Computed values

According to DFT (r2SCAN), Al₂CuZr in R3̄m has a Zr 4d PDOS at E_F (states/eV/Zr atom) of 0.62, a Cu 3d PDOS at E_F (states/eV/Cu atom) of 0.066 and an Al 3p PDOS at E_F (states/eV/Al atom) of 0.11.
At the DFT (r2SCAN) level, Y2MgRh3Ge4 in P-4m2 shows an Y 4d PDOS at E_F (states/eV/Y atom) of 0.64, a Rh 4d PDOS at E_F (states/eV/Rh atom) of 0.59, a Ge 4s PDOS at E_F (states/eV/Ge atom) of 0.027 and a Ge 4p PDOS at E_F (states/eV/Ge atom) of 0.41.
At the DFT (r2SCAN) level, Pt₂Ni₂Ti₃As₄ in Pm shows a Ti 3d PDOS at E_F (states/eV/Ti atom) of 0.54, a Ni 3d PDOS at E_F (states/eV/Ni atom) of 0.26, a Pt 5d PDOS at E_F (states/eV/Pt atom) of 0.11, an As 4s PDOS at E_F (states/eV/As atom) of 0.007 and an As 4p PDOS at E_F (states/eV/As atom) of 0.081.
At the DFT (r2SCAN) level, ScZrCo4 in F-43m shows a Sc 3d PDOS at E_F (states/eV/Sc atom) of 0.53, a Zr 4d PDOS at E_F (states/eV/Zr atom) of 0.57 and a Co 3d PDOS at E_F (states/eV/Co atom) of 0.73.
At the DFT (r2SCAN) level, Zr₄PS₅ in C2/m shows a Zr 4d PDOS at E_F (states/eV/Zr atom) of 0.71, a P 3p PDOS at E_F (states/eV/P atom) of 0.047 and a S 3p PDOS at E_F (states/eV/S atom) of 0.15.
According to DFT (r2SCAN), Ce2Ni3ZnSi4 in P-4m2 has a Ce 5d PDOS at E_F (states/eV/Ce atom) of 0.40, a Ce 4f PDOS at E_F (states/eV/Ce atom) of 1.87, a Ni 3d PDOS at E_F (states/eV/Ni atom) of 0.36, a Zn 3d PDOS at E_F (states/eV/Zn atom) of 0.018 and a Si 3p PDOS at E_F (states/eV/Si atom) of 0.21.
According to DFT (r2SCAN), MnCrY₂Si₂C in Cm has an Y 4d PDOS at E_F (states/eV/Y atom) of 0.19, a Cr 3d PDOS at E_F (states/eV/Cr atom) of 0.46, a Mn 3d PDOS at E_F (states/eV/Mn atom) of 0.37, a Si 3p PDOS at E_F (states/eV/Si atom) of 0.12 and a C 2p PDOS at E_F (states/eV/C atom) of 0.075.
According to DFT (r2SCAN), La4Fe3Al16 in P4/mmm has a La 5d PDOS at E_F (states/eV/La atom) of 0.32, a La 4f PDOS at E_F (states/eV/La atom) of 0.071, a Fe 3d PDOS at E_F (states/eV/Fe atom) of 0.74 and an Al 3p PDOS at E_F (states/eV/Al atom) of 0.16.
According to DFT (r2SCAN), Ru₃CrTi₄ in P4/mmm has a Ti 3d PDOS at E_F (states/eV/Ti atom) of 0.47, a Cr 3d PDOS at E_F (states/eV/Cr atom) of 0.90 and a Ru 4d PDOS at E_F (states/eV/Ru atom) of 0.17.
According to DFT (r2SCAN), Al₆AuY₂Ge₄ in R3̄m has an Y 4d PDOS at E_F (states/eV/Y atom) of 0.56, an Au 5d PDOS at E_F (states/eV/Au atom) of 0.021, an Al 3p PDOS at E_F (states/eV/Al atom) of 0.11, a Ge 4s PDOS at E_F (states/eV/Ge atom) of 0.024 and a Ge 4p PDOS at E_F (states/eV/Ge atom) of 0.11.
At the DFT (r2SCAN) level, RhMgAs in P6̄2m shows a Rh 4d PDOS at E_F (states/eV/Rh atom) of 0.52, an As 4s PDOS at E_F (states/eV/As atom) of 0.042 and an As 4p PDOS at E_F (states/eV/As atom) of 0.26.
According to DFT (r2SCAN), AuNb₄C₂O in P6̄m2 has a Nb 4d PDOS at E_F (states/eV/Nb atom) of 0.59, an Au 5d PDOS at E_F (states/eV/Au atom) of 0.15, a C 2p PDOS at E_F (states/eV/C atom) of 0.070 and an O 2p PDOS at E_F (states/eV/O atom) of 0.098.
According to r2SCAN+rVV10, Zr₄PTe₅ in C2/m has a Zr 4d PDOS at E_F (states/eV/Zr atom) of 0.53, a P 3p PDOS at E_F (states/eV/P atom) of 0.028, a Te 5s PDOS at E_F (states/eV/Te atom) of 0.004 and a Te 5p PDOS at E_F (states/eV/Te atom) of 0.17.
At the DFT (r2SCAN) level, In₈Ag₃Ba₃ in C2/m shows a Ba 5d PDOS at E_F (states/eV/Ba atom) of 0.56, an Ag 4d PDOS at E_F (states/eV/Ag atom) of 0.062, an In 5s PDOS at E_F (states/eV/In atom) of 0.069 and an In 5p PDOS at E_F (states/eV/In atom) of 0.49.
At the DFT (r2SCAN) level, Sc6CrGa2 in P-62m shows a Sc 3d PDOS at E_F (states/eV/Sc atom) of 0.68, a Cr 3d PDOS at E_F (states/eV/Cr atom) of 0.49, a Ga 4s PDOS at E_F (states/eV/Ga atom) of 0.018 and a Ga 4p PDOS at E_F (states/eV/Ga atom) of 0.27.
According to r2SCAN+rVV10, TaTiSe₄ in P2/m has a Ti 3d PDOS at E_F (states/eV/Ti atom) of 0.85, a Ta 5d PDOS at E_F (states/eV/Ta atom) of 0.81 and a Se 4p PDOS at E_F (states/eV/Se atom) of 0.12.